First-principles data

RPBE run on TaSi2 (P6222), C40 structure, in shear on (0001) along [-12-10], other stresses relaxed (remark: not checked against measurements) finished: engineering shear strain at the peak stress = 19.2 %
ωB97M-V/C-PCM//B3LYP-D4 run on breaking of the Si-H bond of Si(OH)₃-H by OH⁻ ions accompanied by N(CH₃)₄⁺ in aqueous solution, extra explicit H2O: 3, etchant: 1 mol/L, preassociated, mechanism: associative (remark: this method missed its lab check; the change with temperature is unreliable; B3LYP-D4 and ωB97M-V disagree, so the saddle may be misplaced) finished: log10 of the Eyring rate per bond in s⁻¹ (80 °C, 1 mol/L of preassociated etchant) = 5.2
HSE06 hybrid DFT run on wurtzite GaN co-doped with Mg (12.5% of cation sites) and Sn (12.5% of cation sites), fully relaxed, single Ga₃₆Mg₆Sn₆N₄₈ SQS, single domain (remark: not checked against measurements) finished: elastic constant C11 = 322 GPa, elastic constant C12 = 124 GPa, elastic constant C13 = 94 GPa, elastic constant C33 = 329 GPa, elastic constant C44 = 88 GPa
LDA on r2SCAN+rVV10 geometries run on a free-standing (100) film of 6 cation layers cut from polar orthorhombic (Pca21) Hf0.5Zr0.5O2, polar axis c, Hf and Zr in alternate planes, 1×2 cell, bare, doped with 1 Ta for Hf and 1 N for O per 51 Å² cell, dopants in the second cation layer at the face with the lower vacuum level before doping (remark: not checked against measurements; the doped film is only metastable) finished: solution energy (taking up monoclinic TaON and giving off monoclinic HfO2) = 0.491 eV per Ta, change on doping in the vacuum-level step (face with the higher vacuum level before doping minus face with the lower vacuum level before doping) = 0.07 eV
r2SCAN meta-GGA run on diffusion of the interstitial H along the Σ5 (210)[001] symmetric tilt grain boundary in diamond-cubic Si, charge 0 (remark: not checked against measurements; a filled level lies in the conduction band, so the defect's own charge may not be the cell's) finished: migration barrier (along [1-20]) = 0.67 eV, migration barrier in the easiest direction minus the bulk's = -0.01 eV, migration barrier in the easiest direction minus the bulk's, plus the segregation energy = -0.42 eV
rev-vdW-DF2 run on bare Al(111) surface, ordered monolayer of the phosphonic acid C8H19O3P (R-PO(OH)2 → RPO3H* + ½ H2, R = octyl), molecular coverage 4.15 nm⁻², 2 per periodic cell (remark: this kind of calculation missed its lab check) finished: monolayer thickness (from the uncoated surface's top atom to the molecules', not counting H) = 10.9 Å
HSE06 hybrid DFT run on Zn_Si point defect close to the interface of amorphous SiO₂ on amorphous InGaZnO₄, at a depth of 5.3 Å in amorphous SiO₂ from interface 1, 4-fold coordinated by O (remark: one site in one model; a metastable level; involves a charge at which the stack's own anions bond to each other; this method missed its lab check; includes rebonding) finished: vertical level above valence band of amorphous InGaZnO4 (charge -1 to 0) = 0.36 eV, relaxation energy after the vertical transition (charge -1 to 0) = 2.19 eV, mass-weighted displacement ΔQ between the charge states (0/-1) = 17.2 amu^½ Å
r2SCAN meta-GGA run on GaAs, zinc–vacancy defect pair (Zn_Ga–V_As), lowest-energy configuration for each charge state finished: lowest principal value of the elastic dipole (positive if it expands the crystal) (charge +2, Fermi level at the valence band top) = 7.1 eV, middle principal value of the elastic dipole (positive if it expands the crystal) (charge +2, Fermi level at the valence band top) = 9.8 eV, highest principal value of the elastic dipole (positive if it expands the crystal) (charge +2, Fermi level at the valence band top) = 9.8 eV
r2SCAN meta-GGA run on GaP, oxygen–oxygen defect pair (O_P–O_P), charge -2, C1 symmetry, local vibrational mode: the 5th highest of 5, in a phonon gap (remark: the cell may be too small) finished: angle of the motion from a ⟨110⟩ direction (for the defect's O with the longer distance to its nearest Ga) = 14 degrees
HSE06 hybrid DFT run on 3C-SiC, copper substituting for silicon (Cu_Si), 3C polytype, charge +1, spin 1, about C3v symmetry, nucleus: Si with 4 C at 1.88 to 1.89 Å, 3.06 Å from the atom with the most spin, mean of 3 alike (remark: the isotropic part lacks core polarization) finished: principal ²⁹Si hyperfine value (smallest in size) = 8.78 MHz, principal ²⁹Si hyperfine value (middle in size) = 9.08 MHz, principal ²⁹Si hyperfine value (largest in size) = 9.47 MHz
optB88-vdW on rev-vdW-DF2 geometries run on bare anatase TiO₂(101) slab, ordered monolayer of the carboxylic acid C8H8O2 (R-COOH → RCOO* + H*, R = benzyl, H* on a surface anion), molecular coverage 5.17 nm⁻², 2 per periodic cell (remark: not checked against measurements) finished: reaction energy per molecule (from the uncoated surface and the gas, negative if favourable) = -1.69 eV
r2SCAN meta-GGA run on In-Ga-O in the amorphous phase (In:Ga at. ratio 1:2), O atom (bonded to 3 Ga; 2.86 Å from the defect) at an O vacancy holding one H (charge +1; as H on metal; the missing O was bonded to 2 In and 1 Ga; nearest metals Ga at 1.7 Å, In at 2.1 Å, In at 2.3 Å, Ga at 3.4 Å and Ga at 3.5 Å) (remark: not checked against measurements; a learned potential made the glass; without the cell's charged background, about 0.2 eV higher per unit of positive charge; with the core hole its sign may differ) finished: initial-state O 1s binding-energy shift (relative to its element's mean in the defect-free film) = 0.86 eV, initial-state O 1s binding-energy shift (relative to the same atom without the defect) = 0.21 eV
r2SCAN on HSE06 geometries run on baddeleyite (ZrO₂), germanium–oxygen defect pair (Ge_Zr–Oᵢ), charge +1, spin 1/2, about C1 symmetry, nucleus: Ge with 6 O at 1.84 to 1.97 Å, part of the defect, 2.69 Å from the atom with the most spin (remark: the isotropic part lacks core polarization) finished: isotropic ⁷³Ge hyperfine coupling a = 8.45 MHz, axial ⁷³Ge hyperfine coupling b (A∥ = a + 2b) = -0.17 MHz
HSE06 hybrid DFT run on Si on Al's site near the interface of amorphous Al2O3 on amorphous SiO2, 4.9 Å into the amorphous Al2O3 from interface 2, at a site bonded to 5 O (remark: one site in one model) finished: net spin moment (charge state +1) = 0.00 μB, length of the Si atom's shortest bond, to O (charge state +1) = 1.607 Å, intrinsic atomic orbital (IAO) charge of the Si atom (charge state +1) = 1.77 e
PBEsol ΔSCF on r2SCAN+rVV10 geometries run on clean Mo(110) surface, surface Mo atom (bonded to 10 Mo, and to Ni of the adsorbate; level with the adsorbate-free surface's top heavy atom) beside intact adsorbed NiCp2, θ = 0.89 nm⁻² (remark: its lab check passed, but had no case like this; partly dissociated, with a bond stretched by over 18%; at best metastable, as a reacted form is lower) finished: core-level Mo 3d5/2 binding energy (from the Fermi level, calibrated to one measured line) = 227.70 eV, core-level Mo 3d5/2 binding-energy shift (relative to the substrate's own line) = -0.20 eV
RPBE at r2SCAN's lattice run on InP, silicon–vacancy defect pair (Si_In–V_P), charge 0, Cs symmetry, local vibrational mode: the 2nd highest of 6 finished: harmonic wavenumber (64-site cell, one k-point) = 376 cm-1
one-shot HSE06 on r2SCAN+rVV10 orbitals and geometries run on slab model of the orthorhombic Pca21 Hf₀.₅Zr₀.₅O₂ (100) surface (free-standing, 6 cation layers), polarization along c, Hf and Zr in alternating planes, 1×2 cell, clean surfaces, 2 Nd substituting for Hf and 1 O vacancy per 51 Å² cell, dopants in the central layers (remark: not checked against measurements; the doped film is only metastable) finished: solution energy (taking up hexagonal Nd2O3 and giving off monoclinic HfO2) = 0.671 eV per Nd
HSE06 on r2SCAN geometries run on In-Ga-O in the amorphous phase (In:Ga at. ratio 1:1), metal with a share of the trapped electrons at interstitial H (charge -1; with two electrons trapped on metals) (remark: such values missed their lab check, which had only other elements; a learned potential made the glass; some sites may ionize in a larger cell; some sites aren't minima in HSE06; most sites include a lasting rearrangement of the glass; most sites are probably less stable than at charge +1) finished: size of the quadrupole coupling C_Q of ¹¹⁵In (mean over 47 sites where that is In) = 311 MHz, size of the quadrupole coupling C_Q of ¹¹⁵In (lowest of 47 sites where that is In) = 144 MHz, size of the quadrupole coupling C_Q of ¹¹⁵In (highest of 47 sites where that is In) = 502 MHz, scatter (1σ) of the size of the quadrupole coupling C_Q of ¹¹⁵In (over 47 sites where that is In) = 86 MHz, size of the quadrupole coupling C_Q of ¹¹⁵In (mean over the 8 sites where it's bonded to 3 O) = 391 MHz, size of the quadrupole coupling C_Q of ¹¹⁵In (mean over the 26 sites where it's bonded to 4 O) = 295 MHz
RPBE//r2SCAN+rVV10 run on hydroxylated monoclinic HfO₂(1̄11), with 2.3 terminal OH and 2.3 bridging OH per nm², reaction O-H* + GeBr4 → O-GeBr3* + HBr (first ligand exchange), 1.31 nm² surface cell (remark: r2SCAN+rVV10 missed its lab check on barriers; other bonds change too) finished: activation barrier (from an intermediate) = 0.57 eV, transition-state energy (relative to the separated reactants) = 0.81 eV, reverse barrier (from an intermediate) = 0.64 eV, overall barrier (largest rise from any state to a later one, desorption included) = 0.81 eV
binary-encounter-Bethe (BEB) theory on G0W0 levels//ωB97X-D3(BJ) run on gaseous AlMe, name: methylaluminium (remark: not checked against measurements) finished: total electron-impact ionization cross section at 8 eV = 0.0311 Å², total electron-impact ionization cross section at 10 eV = 0.744 Å², total electron-impact ionization cross section at 12 eV = 1.38 Å², total electron-impact ionization cross section at 15 eV = 2.54 Å², total electron-impact ionization cross section at 20 eV = 4.37 Å², total electron-impact ionization cross section at 30 eV = 6.39 Å²
r2SCAN+rVV10 run on vacancy-compensated Y-doped ZrO₂ (monoclinic, P21/c) with 12.5% Y on cation sites and 3.12% vacancies on O sites, coherent with the (001) plane of the polar phase at -2% biaxial strain, in its own most stable orientation, one SQS supercell (Zr₂₈Y₄O₆₂) finished: volume per cation site = 34.70 Å³, mean in-plane stress (positive if tensile) = -8.7 GPa
r2SCAN ΔSCF on r2SCAN+rVV10 geometries run on bare wurtzite ZnO(101̄0) surface, F atom (in F5W; bonded to W, and to Zn of the surface) of the adsorbed product of the step WF6 → WF5* + F*, θ = 0.75 nm⁻² (remark: not checked against measurements; the product may have lower forms; less sure, as electrons probably drifted into a level that the hole pulls down) finished: core-level F 1s binding-energy shift (relative to F bonded to W in gaseous WF6) = -2.20 eV, final-state (screening) part of the F 1s shift (relative to F bonded to W in gaseous WF6) = -1.32 eV
harmonic transition-state theory on r2SCAN+rVV10//rev-vdW-DF2 run on loss of a C atom from CCF* to the Ir(100) surface, leaving CF* + C* (remark: the same calculation in rev-vdW-DF2 missed its lab check on barriers) finished: log10 of the forward rate constant in s⁻¹ (200 °C) = 3.2, log10 of the forward rate constant in s⁻¹ (300 °C) = 5.0, log10 of the forward rate constant in s⁻¹ (400 °C) = 6.2, log10 of the backward rate constant in s⁻¹ (300 °C, per site at unit coverages) = -3.7
PBEsol on r2SCAN geometries run on Ti₃SiC₂ (P6₃/mmc, no. 194), beryllium substituting for silicon (Be_Si) (remark: not checked against measurements) finished: solution energy (against bulk Be and bulk Si) = 1.49 eV